Computed values

According to DFT (r2SCAN), Cl on S's site next to a vacancy of S in zinc-blende ZnS (space group F-43m) (charge +1, atom: S with 4 Zn at 2.26 to 2.36 Å, 3.8 Å from the defect) has a S Bader charge q (ground state) of -0.93 e and a Δq$_{Bader}$(S) relative to the pristine bulk of 0.01 e.